Simulation summary

| Crystal | Space group | Functional | Shortest Mg–Pt distance [Å] | Shortest Ba–Pt distance [Å] |
|---|---|---|---|---|
| BaMg3Pt2 | C2/m, No. 12 | DFT (r2SCAN) | 2.58 | 3.37 |